cadmium hafnium sulfide (Cd$_2$Hf$_3$S$_8$) in #212 was studied in r2SCAN+rVV10, where its formation energy equals -1.43 eV/atom.
BiScSnO6 in Pnc2 was studied in r2SCAN+rVV10, where its formation energy equals -2.11 eV/atom.
Within DFT (r2SCAN), vanadium molybdenum rhenium nitride (V$_3$Mo$_2$Re$_4$N$_8$) in #187 is found to have a formation energy of -0.64 eV/atom.
the Ca-Cu-Ga compound Ca$_4$Cu$_3$Ga in #6 was studied in DFT (r2SCAN), where its formation energy equals -0.20 eV/atom.
Within DFT (r2SCAN), Ni$_4$GeSi in #187 is found to have a formation energy of -0.34 eV/atom.
Ga$_7$TcSi$_7$O$_{24}$(PO$_4$) in #1 was studied in DFT (r2SCAN), where its formation energy equals -2.42 eV/atom.
Sc6Pd7Al16 in Fm-3m was studied in DFT (r2SCAN), where its formation energy equals -0.69 eV/atom.
the Mg-Ir-Al compound Mg$_2$Ir$_2$Al in #139 was studied in DFT (r2SCAN), where its formation energy equals -0.66 eV/atom.
lead magnesium titanium oxide (PbMg$_3$Ti$_4$O$_{12}$) in #148 was studied in DFT (r2SCAN), where its formation energy equals -3.06 eV/atom.
Na$_4$Li$_3$Ba$_8$AgTe$_8$F$_8$ in #25 was studied in r2SCAN+rVV10, where its formation energy equals -2.52 eV/atom.
Y$_2$MgGeO$_6$ in #146 was studied in DFT (r2SCAN), where its formation energy equals -3.09 eV/atom.
Within r2SCAN+rVV10, sodium lithium chromium oxide (NaLiCr$_2$O$_7$) in #63 is found to have a formation energy of -1.79 eV/atom.
Within DFT (r2SCAN), Pr2Si2S7 in P-1 is found to have a formation energy of -1.50 eV/atom.
Within DFT (r2SCAN), silver cadmium oxide (Ag$_{24}$Cd$_7$O$_{32}$) in #197 is found to have a formation energy of -0.38 eV/atom.
Within DFT (r2SCAN), BaSrTh2Sc4Pt2Ge2N2 in Pmma is found to have a formation energy of -1.29 eV/atom.
Within DFT (r2SCAN), palladium rhodium oxide (PdRhO$_4$) in #10 is found to have a formation energy of -0.69 eV/atom.
Mg$_9$W$_4$Mo$_4$(OH)$_2$N$_{16}$ in #164 was studied in r2SCAN+rVV10, where its formation energy equals -1.23 eV/atom.
Ba2SrLa2Cu2Ti3O15 in Pma2 was studied in r2SCAN+U, where its formation energy equals -2.98 eV/atom.
Within DFT (r2SCAN), the Co-Pt-Ga compound Co$_5$Pt$_4$Ga$_3$ in #12 is found to have a formation energy of -0.28 eV/atom.
CuSi$_{17}$As$_3$ in #6 was studied in DFT (r2SCAN), where its formation energy equals 0.03 eV/atom.
alpha-Sm2S3 in Pnma was studied in DFT (r2SCAN), where its formation energy equals -2.40 eV/atom. In experiments on Sm2S3 (phase not stated), the formation enthalpy is -2.193 eV/atom (298.15 K).
Cd$_2$SnSiAs$_4$ in #82 was studied in r2SCANh, where its formation energy equals -0.21 eV/atom.
Within DFT (r2SCAN), scandium copper silicide (Sc$_2$CuSi$_2$) in #127 is found to have a formation energy of -0.69 eV/atom.
Within DFT (r2SCAN), lanthanum oxide (La$_2$O) in #123 is found to have a formation energy of -2.01 eV/atom.